compound & space group & method & onset of direct absorption at 1 per μm [eV] & theoretical onset above band gap [eV] & onset of direct absorption at 10 per μm [eV] & direct absorption at 589 nm [per μm] & efficiency of an ideal solar cell 0.5 μm thick by direct absorption [%] \\
\hline
monoclinic Al$_{2}$Na$_{2}$TeS$_{3}$ & #5 & r2SCAN+rVV10 shifted to the HSE06 gap & 4.30 & 0.20 & 4.85 & 0.00 & 0.0 \\
malayaite (SnCaSiO$_{5}$) & - & r2SCAN shifted to the HSE06 gap & 5.88 & 0.55 & 6.64 & 0.00 & 0.0 \\